| Compound | Case | Method | avg. Bader charge (6 Ge sites, 3.2 Å from defect center) [e] | avg. Bader charge (2 Ge sites, 4.3 Å from defect center) [e] | avg. Bader charge (4 Ge sites, 5.0 Å from defect center) [e] | avg. Bader charge (2 Ge sites, 5.1 Å from defect center) [e] |
|---|---|---|---|---|---|---|
| α-Ge | indium–indium defect pair (In_Ge–In_Ge), at the measured lattice, charge 0 | r2SCAN | -0.13 | 0.01 | 0.00 | 0.01 |